Within r²SCAN, VCrB4 in R-3m, #166 is found to have a magnetization M of 0.00 μB per atom. SrMnO2 in Pmmn, #59 was studied in r²SCAN+U, where its density equals 5.09 g/cc. CsPd2AuSe4 in Cmmm was studied in HSE06, where its theoretical Eg (direct) equals 1.31 eV. Cr3Ni in Pm-3m, #221 (treated as non-magnetic) was studied in r²SCAN, where its K0 equals 265 GPa. Li2YAu4 in I4/mmm, #139 was studied in r²SCAN, where its density equals 11.59 g/cc, its cohesive energy equals 3.69 eV atom⁻¹ and its density of states at the Fermi level equals 0.427 per eV per atom. Within PBE, Mg2IrSn in F-43m, #216 is found to have a magnetization M of 0.00 μB per atom. Rb2LiCoF6 in R-3m, #166 was studied in r²SCAN+U, where its density equals 4.21 g/cc and its energy relative to the most stable decomposition products equals -22 meV per atom. GdThO2N in P-3m1, #164 was studied in r²SCAN+rVV10, where its maximum local moment m_max equals 6.85 μ_B, its saturation magnetisation μ_0M_s equals 0.00 T and its energy by which FM order is favored over the best competing order equals -4 meV per magnetic atom. Within r²SCAN, cubic Rb2S is found to have a magnetization M of 0.00 μB per atom. Within HSE06, NaLi2F3 in Cmc2_1, #36 is found to have a theoretical Eg (direct) of 8.78 eV, a density of 2.24 g/cc and an energy relative to the most stable decomposition products of 22 meV per atom. Within vdW-DF3-opt2, LiDyS2 in P6_3mc, #186 (remark: 4f moments left out) is found to have a magnetization M of 0.00 μB per atom. Within r²SCAN+rVV10, CaMgTe2 in I-42d is found to have an E_form of -1.30 eV atom⁻¹.